crystal & symmetry & case & theory & remark & result \\
\hline
gaseous ZrF⁻ & - & triplet, anion of: zirconium monofluoride & ωB97M-V//ωB97X-D3(BJ) & the singlet is spin-contaminated, so the true gap is probably about twice this & triplet-to-singlet electronic energy change 0.31 eV \\
InGaZnO4 in the amorphous phase & - & Ga atom (bonded to 5 O; to 4 O without the defect; 3.14 Å from the defect) at an O vacancy (charge +2; the missing O was bonded to 2 In and 2 Zn; nearest metals Zn at 2.0 Å, In at 2.2 Å, In at 2.5 Å, Zn at 2.6 Å and Ga at 3.1 Å) & r²SCAN & such values missed their lab check; a learned potential made the glass; includes a lasting rearrangement of the glass & ⁷¹Ga quadrupole coupling constant (C_Q) 13.5 MHz; electric field gradient asymmetry parameter 0.75 \\
C6H5NH2 on clean Ir(111) & - & molecularly adsorbed at 0.98 per nm² & vdW-DF2 & - & shortest adsorbate–surface C–Ir distance 2.24 Å \\
non-crystalline Al2O3 with 7.2 surface OH groups per square nanometer & - & H2 adsorbed on a full inhibitor layer of hexamethyldisilazane (bound by SiMe3(NHSiMe3) + H* → SiC3H9* + SiC3H11N; 2.7 per nm²), 1.11 nm² supercell & HSE06-D3(BJ)//r2SCAN+rVV10 & r2SCAN+rVV10 missed its lab check on layers' densities and losses; one patch of a glass that a learned potential made; the slab has a lower form & molecular ΔE_ads (negative for binding) -0.07 eV \\
one Ru atom on free-standing monolayer 1H-MoTe2 with one Te vacancy in the upper face & - & at the transition state for passing through & r2SCAN+rVV10 & - & deformation energy of the sheet 2.12 eV \\
Al2O3-on-silicon system with (001) substrate orientation & - & Al atom (bonded to 4 O at 1.71 to 1.93 Å; 2.0 Å into the amorphous Al2O3 from the interface) in a stack & HSE06 ΔSCF & atoms' shifts narrowly missed their lab check; one small model of the interface; the frozen core made Al's shifts 12% off in test molecules & EB − ⟨EB⟩ for Al 2p (average taken inside the amorphous Al2O3) -0.44 eV \\
non-crystalline HfO2 with 6.7 surface OH groups per square nanometer & - & reaction OH* + ethanedithiol → C2H5S2* + H2O (ethanedithiol = 1,2-ethanedithiol), in-plane cell area 1.19 nm², pressure of the gas 10 Pa & transition-state theory on rev-vdW-DF2//r2SCAN+rVV10 & not checked against measurements; one patch of a glass that a learned potential made; the product isn't quite the equation's & Arrhenius desorption energy E_des of the gaseous product, T = 250 °C 0.38 eV; log10 of the rate coefficient for desorption of the gaseous product in s⁻¹ at 250 °C 13.0 \\
bare C54-TiSi2(001) & - & C atom (bonded to 3 H and C; 3.4 Å above the adsorbate-free surface's top heavy atom) of intact adsorbed AlEt3, coverage 0.64 per nm² & RPBE ΔSCF on r2SCAN+rVV10 geometries & its lab check passed, but had no case like this; the thin slab distorts; the surface is metastable, as it has a lower form & BE(C 1s) relative to the Fermi edge with single-line experimental calibration 285.06 eV \\
vacancy-compensated Zn-doped Pca2₁ Hf0.5Zr0.5O2, Zn on 3.12% of cation sites and vacancies on 1.56% of O sites & - & (111) epitaxial film, -2% biaxial strain, alloy modeled by one Zr16Hf15ZnO63 SQS & HSE06 on r2SCAN+rVV10 geometries & not checked against measurements & calculated band gap (counting any defect levels) 5.17 eV \\
glassy AlOF & - & ligand transfer F* + TiCl4 → Cl* + TiFCl3, which hands Cl to a top Al atom (originally bonded to 4 F and 2 O), 1.39 nm² surface cell & rev-vdW-DF2//r2SCAN+rVV10 & not checked against measurements; one site of one small amorphous model; the product has a lower form; the starting site has a lower form & ΔE_rxn (separated reactants → separated products) 1.07 eV; desorption energy of the gaseous reaction product 1.29 eV \\
ScSn2 & I41/amd & r2SCAN structure & GGA-PBEsol & - & areal ballistic conductance for transport normal to the (001) plane 0.290 ×10¹⁵ S/m²; areal ballistic conductance for transport normal to the (100) plane 0.524 ×10¹⁵ S/m²; areal ballistic conductance for transport normal to the (110) plane 0.509 ×10¹⁵ S/m²; areal ballistic conductance for transport normal to the (101) plane 0.522 ×10¹⁵ S/m²; areal ballistic conductance for transport normal to the (111) plane 0.508 ×10¹⁵ S/m² \\
gas-phase reaction WF4 + NH3 → WF3(NH2) + HF & - & - & CCSD(T)//PBE0-D3(BJ) & not checked against measurements; the barrier from the reactants' complex may be much higher & one-step barrier height in enthalpy at 298 K with respect to the free reactants 65.7 kJ mol⁻¹ \\
rutile TiO2 & - & (100) film at +2% biaxial strain, space group Pnn2, the ideal rutile cell's axes, single domain at 0 K and fixed strain & DFT-LDA & the same calculation in r2SCAN+rVV10 missed its lab check; functionals disagree on how polar it is; the cell is polar, so this may be a frozen ferroelectric's response; undoped rutile TiO2 comes out much too soft & avg. static dielectric constant κ 600; static out-of-plane permittivity 221; static relative permittivity along the a axis 221; b-axis static k value 500; c-axis static dielectric constant 1070 \\
Al & Fm-3m & strained along the (111) plane normal, no lateral cell relaxation & GGA-PBEsol & past the first instability in r2SCAN & true axial stress σt under 36% tensile strain 11.5 GPa \\
gas-phase electron-impact dissociative ionization Rh(NH2) + e⁻ → NH2⁺ + Rh + 2e⁻ & - & - & CCSD(T)//ωB97X-D3(BJ) & not checked against measurements; a ground state's spin is unsure; an atom's spin-orbit lowering may be too small & 0 K thermochemical limit for the reaction 13.67 eV \\
gaseous PtMe3 & - & name: trimethylplatinum & CCSD(T)//ωB97X-D3(BJ) & not checked against measurements & ionisation energy (vertical) 7.38 eV; first adiabatic ionization energy 6.49 eV; electron affinity (vertical) 1.15 eV; AEA 2.11 eV \\
a-InGaO (In:Ga = 3:1) & - & O atom (bonded to 1 In and 2 Ga; 2.98 Å from the defect) at an O vacancy (charge +2; the missing O was bonded to 1 In and 2 Ga; nearest metals Ga at 2.0 Å, Ga at 2.1 Å, In at 2.2 Å, Ga at 3.2 Å and In at 3.2 Å) & r²SCAN & such values missed their lab check; a learned potential made the glass; the sign means little, as η is near 1 & ¹⁷O quadrupolar coupling constant C_Q 4.64 MHz; electric field gradient asymmetry parameter 0.93 \\
ordered Hf0.5Zr0.5O2 & Pc & Co_Hf, spin state with total moment 3 μB for defect charge -2 and 2 μB for defect charge -3 & HSE & from an extrapolated curve; such barriers missed their lab check, and real ones can be far lower & Marcus activation energy for electron capture by the defect in charge state -2 0.23 eV \\
orthorhombic (Pca2_1) Hf0.5Zr0.5O2(001) ferroelectric capacitor with Mo(110) electrodes at zero bias & - & 8-cation-plane ordered alloy film, Mo (bcc) strained to match, abrupt contacts, up-polarized single-domain state, P vs. cubic fluorite, top contact with 1/6 added O per terminal cation & TASK on r2SCAN+rVV10 geometries & the same calculation in HSE06 missed its lab check & electron Schottky barrier height with polarization pointing away from the interface 1.96 eV; n-type Schottky barrier with polarisation pointing towards the interface 1.84 eV; hole barrier Φh at the interface with negative bound polarization charge 3.39 eV; EF − EV at the interface that the polarisation points towards 3.50 eV \\
clean TiN(100) & - & reaction SiMe3(NHSiMe3) → C6H18NSi2* + H* (by C-H scission, with the H going to the surface's N; SiMe3(NHSiMe3) = hexamethyldisilazane), 1.16 nm² supercell & optB88-vdW//r2SCAN+rVV10 & not checked against measurements & energy of the adsorbed products relative to the separated reactants -0.05 eV \\
ordered In0.75Al0.25As & P-43m & Sn_In, ordered alloy, elemental reference states for all atomic chemical potentials & r2SCAN+rVV10 with HSE06 band edges & not checked against measurements & defect formation energy at mid-gap 0.41 eV; ground-state defect charge for EF − EV = Eg/2 1 e \\
amorphous 5:1:3 indium-gallium-zinc oxide & - & O atom (bonded to 1 In, 1 Ga and 2 Zn; 3.62 Å from the defect) at an O vacancy holding two H (charge 0; as two H on metals; the missing O was bonded to 3 In and 1 Zn; nearest metals In at 2.0 Å, In at 2.5 Å, Zn at 2.5 Å, In at 2.7 Å and In at 2.8 Å) & r²SCAN & not checked against measurements; a learned potential made the glass; includes a lasting rearrangement of the glass; with the core hole its sign may differ & initial-state O 1s core-level binding energy shift relative to the O average in the defect-free film 0.24 eV; initial-state O 1s core-level binding energy shift relative to the same atom in the defect-free structure 0.46 eV \\
the gas-phase ion-pair formation e⁻ + Sn(OH)(dmamp) → Sn(OH)⁻ + dmamp⁺ (rearranged) + e⁻ & - & dmamp: 1-dimethylamino-2-methyl-2-propoxo & PBE0-D3(BJ)//ωB97X-D3(BJ) & not checked against measurements & 0 K thermochemical limit for the reaction 7.91 eV \\
amorphous 10:1:1 indium-gallium-zinc oxide & - & O atom (bonded to 3 In; 3.74 Å from the defect) at an O vacancy (charge +2; the missing O was bonded to 3 In; nearest metals In at 1.9 Å, In at 2.2 Å, In at 2.6 Å, In at 3.5 Å and In at 3.7 Å) & r²SCAN & not checked against measurements; a learned potential made the glass; the structure isn't a minimum in HSE06; includes a lasting rearrangement of the glass; without the cell's charged background, about 0.2 eV higher per unit of positive charge; with the core hole its sign may differ & initial-state O 1s core-level binding energy shift relative to the O average in the defect-free film 0.06 eV; initial-state O 1s core-level binding energy shift relative to the same atom in the defect-free structure 0.04 eV \\
polar dissociation of N2H2(g) to NH⁺ + NH⁻ by electron collision & - & parent molecule: diazene & ωB97M-V//ωB97X-D3(BJ) & not checked against measurements; a ground state's spin is unsure & 0 K thermochemical limit for the reaction 18.38 eV \\
CFO* → CF* + O* on W(110) & - & - & harmonic transition-state theory on optB88-vdW//rev-vdW-DF2 & the same calculation in rev-vdW-DF2 missed its lab check on barriers & log10 kf(200 °C) in s⁻¹ 10.9; log10 kf(300 °C) in s⁻¹ 11.3; log10 kf(400 °C) in s⁻¹ 11.6; log10 of the backward rate constant in site⁻¹ s⁻¹ at 300 °C and unit coverages -4.2 \\
formation of the TiCl(NH3)⁺/Cl⁻ ion pair in electron collisions with free TiCl2(NH3) molecules & - & - & r2SCAN-D4//ωB97X-D3(BJ) & not checked against measurements & 0 K thermochemical limit for the reaction 7.49 eV \\
gas-phase reaction BCl3 + NH3 → BCl2(NH2) + HCl & - & - & r2SCAN-D4//PBE0-D3(BJ) & not checked against measurements & reaction enthalpy at 298 K -50.5 kJ mol⁻¹ \\
single gas-phase pair of neutral W and Hg atoms & - & lowest-lying state found, central collision (b = 0), energy in the centre-of-mass frame & scalar-relativistic CCSD(T) & not checked against measurements & distance of closest approach at 300 eV 1.019 Å \\
Si2H6 on β-Si3N4(0001) with surface coverages of 6.0 NH2/nm² and 6.0 NH/nm² & - & molecularly adsorbed at 0.67 per nm² & r2SCAN+rVV10 & some Bader basins are ill defined & net charge of the adsorbed species by Bader partitioning -0.02 e \\
the gas-phase reaction SiMe3(OMe) + HF → SiMe2F(OMe) + CH4 & - & - & transition-state theory on PBE0-D3(BJ) & not checked against measurements; the barrier from the reactants' complex may be much higher & lg(k′/s⁻¹) at 200 °C and 100 Pa coreactant partial pressure, pseudo-first-order -11.3; lg(k′/s⁻¹) at 300 °C and 100 Pa coreactant partial pressure, pseudo-first-order -8.9; lg(k′/s⁻¹) at 400 °C and 100 Pa coreactant partial pressure, pseudo-first-order -7.2 \\
Cl-covered Si(001)-2×1, with one C atom just under the site & - & reaction H2(g) + Cl* → H* + HCl(g) (exchange with a surface group; the two bonds swap partners) at a surface Si atom, 2.36 nm² cell & RPBE//r2SCAN+rVV10 & not checked against measurements & activation barrier from the adsorbed state 2.24 eV; energy of the transition state above the separated reactants 2.25 eV; Ea,rev (from adsorbed products) 1.83 eV \\